DFT results

According to MS0, Li2CdPbO4 (space group Imma) (Imma order with 46% unlike pairs) (remark: doubtful: it includes the strain energy of another functional's geometry) has a total-energy difference E − E(ordered P2/m) of 8.678 meV per atom.